{"formula": "W3S4Se2", "case": "sheet, +1.5% biaxial strain in its plane", "xc": "PW91", "calculated bandgap energy [eV]": 1.65}